DFT results

With HSE06 + Boltzmann transport with a constant mean free path, we obtain for trigonal Ag₅Pb₂O₆ in P-31m, No. 162 (r2SCAN-optimized geometry) (remark: the same calculation in r2SCAN missed its lab check) an apparent charge-carrier density from the modulus of the mean Hall constant at 295 K of 0.696 ×10²² cm⁻³ and a Hall mobility at 295 K divided by the mean free path in nm of 1.79 cm²/Vs.
With r2SCAN with spin–orbit coupling + Boltzmann transport with a constant mean free path, we obtain for orthorhombic Y₃Cu₄Ge₄ in Immm, No. 71 (r2SCAN-optimized geometry with lattice parameters a < b < c) (remark: the same calculation in r2SCAN missed its lab check; so anisotropic that a polycrystal's value can lie far from the mean) an apparent charge-carrier density from the modulus of the mean Hall constant at 295 K of 0.730 ×10²² cm⁻³ and a Hall mobility at 295 K divided by the mean free path in nm of 2.81 cm²/Vs.
With PBEsol + Boltzmann transport with a constant mean free path, we obtain for orthorhombic NaTl in Cmcm, No. 63 (r2SCAN-relaxed structure, c < b < a) (remark: the same calculation in r2SCAN missed its lab check; so anisotropic that a polycrystal's value can lie far from the mean) an apparent charge-carrier density from the modulus of the mean Hall constant at 295 K of 5.20 ×10²² cm⁻³ and a Hall mobility at 295 K divided by the mean free path in nm of 0.733 cm²/Vs.
Calculations on rhombohedral HgIn in R-3m, No. 166 (r2SCAN-optimized geometry) with PBEsol + Boltzmann transport with a constant mean free path (remark: the same calculation in r2SCAN missed its lab check) yield an apparent charge-carrier density from the modulus of the mean Hall constant at 295 K of 14.5 ×10²² cm⁻³ and a Hall mobility at 295 K divided by the mean free path in nm of 0.516 cm²/Vs.
Calculations on trigonal MgAl₂Si₂ in P-3m1, No. 164 (r2SCAN-optimized geometry) with HSE06 + Boltzmann transport with a constant mean free path (remark: the same calculation in r2SCAN missed its lab check) yield an apparent charge-carrier density from the modulus of the mean Hall constant at 295 K of 0.270 ×10²² cm⁻³ and a Hall mobility at 295 K divided by the mean free path in nm of 2.51 cm²/Vs.
Calculations on Ta2B in I4/mcm (r2SCAN structure) with LAK + Boltzmann transport with a constant mean free path (remark: the same calculation in r2SCAN missed its lab check; the lattice has imaginary phonons at 295 K in one or more functionals; so anisotropic that a polycrystal's value can lie far from the mean) yield an apparent charge-carrier density from the modulus of the mean Hall constant at 295 K of 16.6 ×10²² cm⁻³ and a Hall mobility at 295 K divided by the mean free path in nm of 0.305 cm²/Vs.
Calculations on tetragonal Mg₂Ir₅ZnB₂ in P4/mbm, No. 127 (r2SCAN-optimized geometry) with HSE06 + Boltzmann transport with a constant mean free path (remark: the same calculation in r2SCAN missed its lab check; so anisotropic that a polycrystal's value can lie far from the mean) yield an apparent charge-carrier density from the modulus of the mean Hall constant at 295 K of 7.18 ×10²² cm⁻³ and a Hall mobility at 295 K divided by the mean free path in nm of 0.686 cm²/Vs.
Calculations on orthorhombic LaIrIn₂ in Cmcm, No. 63 (r²SCAN meta-GGA geometry, axes labelled b, c, a from longest to shortest) with r2SCAN with spin–orbit coupling + Boltzmann transport with a constant mean free path (remark: the same calculation in r2SCAN missed its lab check; the mean Hall coefficient's sign depends on the scattering that is assumed) yield an apparent charge-carrier density from the modulus of the mean Hall constant at 295 K of 2.27 ×10²² cm⁻³ and a Hall mobility at 295 K divided by the mean free path in nm of 1.37 cm²/Vs.
With PBEsol + Boltzmann transport with a constant mean free path, we obtain for π-Mg₃FeAl₉Si₅ (r2SCAN-optimized geometry) (remark: the same calculation in r2SCAN missed its lab check) an apparent charge-carrier density from the modulus of the mean Hall constant at 295 K of 1.20 ×10²² cm⁻³ and a Hall mobility at 295 K divided by the mean free path in nm of 1.90 cm²/Vs.
Calculations on tetragonal LaIrIn₅ in P4/mmm, No. 123 (r2SCAN-optimized geometry) with PBEsol + Boltzmann transport with a constant mean free path (remark: the same calculation in r2SCAN missed its lab check) yield an apparent charge-carrier density from the modulus of the mean Hall constant at 295 K of 7.82 ×10²² cm⁻³ and a Hall mobility at 295 K divided by the mean free path in nm of 0.454 cm²/Vs.
With r2SCAN + Boltzmann transport with a constant mean free path, we obtain for NbS3-HP in P21/m (r2SCAN structure, axes b < a < c) (remark: this method missed its lab check; without dispersion, so weakly bound layers or chains may lie too far apart; so anisotropic that a polycrystal's value can lie far from the mean; numerically unsure, as it hardly conducts in one direction) an apparent charge-carrier density from the modulus of the mean Hall constant at 295 K of 0.233 ×10²² cm⁻³.
Calculations on YCo2Si2 in I4/mmm (r2SCAN structure) with r2SCAN + Boltzmann transport with a constant mean free path (remark: this method missed its lab check) yield an apparent charge-carrier density from the modulus of the mean Hall constant at 295 K of 5.33 ×10²² cm⁻³ and a Hall mobility at 295 K divided by the mean free path in nm of 0.784 cm²/Vs.
Calculations on tetragonal NaBi in P4/mmm, No. 123 (r2SCAN-optimized geometry) with r2SCAN + Boltzmann transport with a constant mean free path (remark: this method missed its lab check; without dispersion, so weakly bound layers or chains may lie too far apart; the lattice has imaginary phonons at 295 K in one or more functionals; so anisotropic that a polycrystal's value can lie far from the mean) yield an apparent charge-carrier density from the modulus of the mean Hall constant at 295 K of 3.53 ×10²² cm⁻³ and a Hall mobility at 295 K divided by the mean free path in nm of 1.40 cm²/Vs.
With r2SCAN + Boltzmann transport with a constant mean free path, we obtain for γ''-NbNi₃ in I4/mmm, No. 139 (r2SCAN-optimized geometry) (remark: this method missed its lab check) an apparent charge-carrier density from the modulus of the mean Hall constant at 295 K of 6.79 ×10²² cm⁻³ and a Hall mobility at 295 K divided by the mean free path in nm of 0.686 cm²/Vs.
With LAK + Boltzmann transport with a constant mean free path, we obtain for Zr5CuSb3 in P63/mcm (r2SCAN structure) (remark: the same calculation in r2SCAN missed its lab check; so anisotropic that a polycrystal's value can lie far from the mean) an apparent charge-carrier density from the modulus of the mean Hall constant at 295 K of 1.56 ×10²² cm⁻³ and a Hall mobility at 295 K divided by the mean free path in nm of 1.70 cm²/Vs.
With r2SCAN with spin–orbit coupling + Boltzmann transport with a constant mean free path, we obtain for Nb7As4 in C2/m (r2SCAN structure, axes b < c < a) (remark: the same calculation in r2SCAN missed its lab check) an apparent charge-carrier density from the modulus of the mean Hall constant at 295 K of 10.5 ×10²² cm⁻³ and a Hall mobility at 295 K divided by the mean free path in nm of 0.258 cm²/Vs.
With HSE06 + Boltzmann transport with a constant mean free path, we obtain for tetragonal V₈N in P4₂/mnm, No. 136 (r2SCAN-optimized geometry) (remark: the same calculation in r2SCAN missed its lab check; so anisotropic that a polycrystal's value can lie far from the mean) an apparent charge-carrier density from the modulus of the mean Hall constant at 295 K of 3.65 ×10²² cm⁻³ and a Hall mobility at 295 K divided by the mean free path in nm of 1.72 cm²/Vs.
With PBEsol + Boltzmann transport with a constant mean free path, we obtain for ZrRhSn in P-62c (r2SCAN structure) (remark: the same calculation in r2SCAN missed its lab check; so anisotropic that a polycrystal's value can lie far from the mean) an apparent charge-carrier density from the modulus of the mean Hall constant at 295 K of 0.534 ×10²² cm⁻³ and a Hall mobility at 295 K divided by the mean free path in nm of 3.34 cm²/Vs.
Calculations on orthorhombic Li₂Tl in Cmcm, No. 63 (r²SCAN meta-GGA geometry, axes labelled b, c, a from longest to shortest) with PBEsol + Boltzmann transport with a constant mean free path (remark: the same calculation in r2SCAN missed its lab check) yield an apparent charge-carrier density from the modulus of the mean Hall constant at 295 K of 3.50 ×10²² cm⁻³ and a Hall mobility at 295 K divided by the mean free path in nm of 1.24 cm²/Vs.
Calculations on cubic ZrNi₄Zn in F-43m, No. 216 (r2SCAN-optimized geometry) with PBEsol + Boltzmann transport with a constant mean free path (remark: the same calculation in r2SCAN missed its lab check) yield an apparent charge-carrier density from the modulus of the mean Hall constant at 295 K of 2.00 ×10²² cm⁻³ and a Hall mobility at 295 K divided by the mean free path in nm of 1.84 cm²/Vs.
Calculations on Heusler Au₂ScAl (r2SCAN-optimized geometry) with HSE06 + Boltzmann transport with a constant mean free path (remark: the same calculation in r2SCAN missed its lab check) yield an apparent charge-carrier density from the modulus of the mean Hall constant at 295 K of 4.25 ×10²² cm⁻³ and a Hall mobility at 295 K divided by the mean free path in nm of 1.37 cm²/Vs.
With r2SCAN + Boltzmann transport with a constant mean free path, we obtain for hexagonal KAu₅ in P6/mmm, No. 191 (r2SCAN-optimized geometry) (remark: this method missed its lab check) an apparent charge-carrier density from the modulus of the mean Hall constant at 295 K of 2.11 ×10²² cm⁻³ and a Hall mobility at 295 K divided by the mean free path in nm of 1.71 cm²/Vs.
Calculations on hexagonal LaMgAg in P-62m, No. 189 (r2SCAN-optimized geometry) with PBEsol + Boltzmann transport with a constant mean free path (remark: the same calculation in r2SCAN missed its lab check) yield an apparent charge-carrier density from the modulus of the mean Hall constant at 295 K of 3.08 ×10²² cm⁻³ and a Hall mobility at 295 K divided by the mean free path in nm of 1.20 cm²/Vs.
With PBEsol + Boltzmann transport with a constant mean free path, we obtain for Zr5Pd9P7 in Amm2 (r2SCAN structure, axes a < c < b) (remark: the same calculation in r2SCAN missed its lab check) an apparent charge-carrier density from the modulus of the mean Hall constant at 295 K of 0.480 ×10²² cm⁻³ and a Hall mobility at 295 K divided by the mean free path in nm of 2.31 cm²/Vs.
Calculations on cubic ScCu₄Sn in F-43m, No. 216 (r2SCAN-optimized geometry) with r2SCAN + Boltzmann transport with a constant mean free path (remark: this method missed its lab check; the lattice has imaginary phonons at 295 K in one or more functionals) yield an apparent charge-carrier density from the modulus of the mean Hall constant at 295 K of 2.71 ×10²² cm⁻³ and a Hall mobility at 295 K divided by the mean free path in nm of 1.85 cm²/Vs.
With r2SCAN with spin–orbit coupling + Boltzmann transport with a constant mean free path, we obtain for La2Ni2Zn in Immm (r2SCAN structure, axes a < b < c) (remark: the same calculation in r2SCAN missed its lab check) an apparent charge-carrier density from the modulus of the mean Hall constant at 295 K of 12.8 ×10²² cm⁻³ and a Hall mobility at 295 K divided by the mean free path in nm of 0.300 cm²/Vs.
Calculations on tetragonal BaPd₂As₂ in I4/mmm, No. 139 (r2SCAN-optimized geometry) with PBEsol + Boltzmann transport with a constant mean free path (remark: the same calculation in r2SCAN missed its lab check; so anisotropic that a polycrystal's value can lie far from the mean) yield an apparent charge-carrier density from the modulus of the mean Hall constant at 295 K of 20.6 ×10²² cm⁻³ and a Hall mobility at 295 K divided by the mean free path in nm of 0.160 cm²/Vs.
With r2SCAN with spin–orbit coupling + Boltzmann transport with a constant mean free path, we obtain for tetragonal CaIr₂Ge₂ in I4/mmm, No. 139 (r2SCAN-optimized geometry) (remark: the same calculation in r2SCAN missed its lab check) an apparent charge-carrier density from the modulus of the mean Hall constant at 295 K of 10.7 ×10²² cm⁻³ and a Hall mobility at 295 K divided by the mean free path in nm of 0.298 cm²/Vs.
With LAK + Boltzmann transport with a constant mean free path, we obtain for orthorhombic TiPtSi in Pnma, No. 62 (r2SCAN-optimized geometry with lattice parameters b < a < c) (remark: the same calculation in r2SCAN missed its lab check) an apparent charge-carrier density from the modulus of the mean Hall constant at 295 K of 0.125 ×10²² cm⁻³ and a Hall mobility at 295 K divided by the mean free path in nm of 5.10 cm²/Vs.
Calculations on orthorhombic ScGe₂ in Cmcm, No. 63 (r2SCAN-relaxed structure, c < a < b) with LAK + Boltzmann transport with a constant mean free path (remark: the same calculation in r2SCAN missed its lab check; so anisotropic that a polycrystal's value can lie far from the mean) yield an apparent charge-carrier density from the modulus of the mean Hall constant at 295 K of 2.95 ×10²² cm⁻³ and a Hall mobility at 295 K divided by the mean free path in nm of 1.64 cm²/Vs.
With LAK + Boltzmann transport with a constant mean free path, we obtain for tetragonal ZrCuSiAs in P4/nmm, No. 129 (r2SCAN-optimized geometry) (remark: the same calculation in r2SCAN missed its lab check; so anisotropic that a polycrystal's value can lie far from the mean) an apparent charge-carrier density from the modulus of the mean Hall constant at 295 K of 0.944 ×10²² cm⁻³ and a Hall mobility at 295 K divided by the mean free path in nm of 2.10 cm²/Vs.
Calculations on hexagonal BaSi₂ in P6/mmm, No. 191 (r2SCAN-optimized geometry) with PBEsol + Boltzmann transport with a constant mean free path (remark: the same calculation in r2SCAN missed its lab check; the lattice has imaginary phonons at 295 K in one or more functionals; so anisotropic that a polycrystal's value can lie far from the mean) yield an apparent charge-carrier density from the modulus of the mean Hall constant at 295 K of 10.8 ×10²² cm⁻³ and a Hall mobility at 295 K divided by the mean free path in nm of 0.472 cm²/Vs.